1. ZnGaAsS (R3m, No. 160): derived from AMSET without the carriers' screening of phonons (r2SCAN's bands fitted to HSE06's, with spin-orbit coupling), and from the phonons' Boltzmann equation (r2SCAN) ZT_max (n-type, T = 900 K, κ_ph scaled from 300 K) 0.126